Calculations on GaN/Al0.375Ga0.625N on Al0.5625Ga0.4375N(0001) with HSE06 + spin-orbit coupling (remark: this method failed a lab check: barrier for holes) yield an E_v(GaN) - E_v(Al0.375Ga0.625N) of 0.344 eV.
Calculations on PtO2(110) deposited on cubic LaAlO3(110) with r2SCAN+rVV10 with HSE06 band edges yield an E_v(PtO2) - E_v(LaAlO3) of 0.95 eV and an E_c(PtO2) - E_c(LaAlO3) of -1.80 eV.
Calculations on a WSi2/CdTe(110) Schottky contact with r2SCAN meta-GGA yield an interface energy of 2.35 J m⁻².
Calculations on AgInSe2(110) deposited on TiS3(001) with r2SCAN+rVV10 with HSE06 band edges yield an E_v(AgInSe2) - E_v(TiS3) of -0.06 eV and an E_c(AgInSe2) - E_c(TiS3) of -0.26 eV.
With a dielectric-dependent hybrid + spin-orbit coupling, we obtain for PbHfO3/KTaO3 on BiSc0.25In0.75O3(001) (remark: this method failed a lab check: barrier for electrons) an E_c(KTaO3) - E_c(PbHfO3) of -0.699 eV.
With r2SCAN+rVV10, we obtain for orthorhombic BiVO4(010)/La2SiO5(100) an ideal work of separation of 1.04 J m⁻², a shortest nearest-neighbour distance across the interface of 2.15 Å and an interfacial dipole energy of 1.74 eV.
With r2SCAN+rVV10, we obtain for C2/m Al2O3(100) on I-42d CuGaTe2(103) an ideal work of separation of 0.31 J m⁻², a shortest nearest-neighbour distance across the interface of 2.03 Å and an interfacial dipole energy of -0.34 eV.
With r2SCAN+rVV10 with HSE06 band edges, we obtain for hexagonal CdSe(0001)A deposited on TlSbTe2(0001) an E_v(CdSe) - E_v(TlSbTe2) of -1.30 eV.
With r2SCAN+rVV10 with HSE06 band edges, we obtain for CuGaSe2(110) deposited on YPtSb(110) an E_v(CuGaSe2) - E_v(YPtSb) of -0.90 eV and an E_c(CuGaSe2) - E_c(YPtSb) of -0.17 eV.
With r2SCAN+rVV10, we obtain for P-31m Ta2N(0001) on R3m InSe(0001) (remark: this method failed a lab check: work of separation) an ideal work of separation of 2.14 J m⁻².
Calculations on Co2B(110) on a LuTaO4(11-1) substrate with r2SCAN+rVV10 with HSE06 band edges (remark: this method failed a lab check: a barrier's change between two metals on one substrate) yield an E_c − E_F at the interface of 1.86 eV and an E_F − E_v at the interface of 3.85 eV.
With r2SCAN+rVV10, we obtain for P63/mmc Pt2Si3(10-10) on P21/m HfSe3(101) a shortest nearest-neighbour distance across the interface of 2.28 Å and an interfacial dipole energy of -0.60 eV.
With r2SCAN+rVV10, we obtain for ZrB2(10-11)/ScPtSb(110) a shortest nearest-neighbour distance across the interface of 2.36 Å and an interfacial dipole energy of -0.01 eV.
Calculations on GaAs(110) deposited on KLaS2(10-14) with r2SCAN+rVV10 with HSE06 band edges yield an E_v(GaAs) - E_v(KLaS2) of 1.67 eV and an E_c(GaAs) - E_c(KLaS2) of -0.47 eV.
Calculations on the interface between Li(110) and Pd-ended delafossite-structured PdCoO2(0001) with r2SCAN+rVV10 yield an interfacial separation of 1.87 Å.
Calculations on the amorphous-SiO2/mostly crystalline HfO2 interface with an oxide layer of B and Ce in a 75:25 ratio with r2SCAN meta-GGA (remark: a learned potential made the glass) yield a ΔV_th of -0.508 V, a change in thickness on adding the layer of 2.404 Å and an energy per cation relative to the crystalline oxide of 0.256 eV.
With r2SCAN+rVV10 with HSE06 band edges, we obtain for P43212 ZnP2(001) on Fd-3m C(100) an E_v(ZnP2) - E_v(C) of 0.18 eV and an E_c(ZnP2) - E_c(C) of -3.00 eV.
Calculations on AgInSe2(110) deposited on GaSb(110) with r2SCAN+rVV10 (remark: not checked against measurements) yield an E_v(AgInSe2) - E_v(GaSb) of -0.89 eV and an E_c(AgInSe2) - E_c(GaSb) of -0.85 eV.
Calculations on Mg substituting for Ga at the Au(001)/GaAs(001) interface (1.56 x 10^14 cm^-2) with r2SCAN meta-GGA (remark: an idealized interface; this method failed its lab check on Si and Ge) yield an energy at the Ga site in bulk GaAs relative to the main interface site of 0.90 eV, a relative energy ΔE (substituting for Ga in GaAs atomic layer 7, main interface site = 0) of 0.80 eV, an energy relative to the main interface site (Ga site, third atomic layer of GaAs) of 0.51 eV and an energy change on moving the impurity from the main interface site to the Ga site in the first atomic layer of GaAs of 0.00 eV.
With r2SCAN+rVV10 with HSE06 band edges, we obtain for the interface between CuZn(110) and TiO2(110) (brookite type) an E_c − E_F at the interface of 0.46 eV.
Calculations on AlAs(110)/WSe2(0001) with r2SCAN+rVV10 yield an ideal work of separation of 0.24 J m⁻², a shortest nearest-neighbour distance across the interface of 3.47 Å and an interfacial dipole energy of 0.01 eV.
With r2SCAN+rVV10, we obtain for Sb2Se3(100)/InGaP2(100) [zincblende (110)] an ideal work of separation of 0.40 J m⁻², a shortest nearest-neighbour distance across the interface of 2.81 Å and an interfacial dipole energy of -0.31 eV.
Calculations on YPd3(111)/Mg2Si(111) with r2SCAN+rVV10 yield a shortest nearest-neighbour distance across the interface of 2.43 Å and an interfacial dipole energy of 1.24 eV.
With r2SCAN+rVV10 with HSE06 band edges, we obtain for rhombohedral Al2O3(0001) deposited on BaHBr(101) an E_v(Al2O3) - E_v(BaHBr) of -1.29 eV and an E_c(Al2O3) - E_c(BaHBr) of 2.83 eV.